[HSE06 hybrid DFT] Cd2SnSiAs4(001) surface (I-4), terminated by half a plane of As over CdSi, from the bulk band edges: electron affinity (EA) = 4.62 eV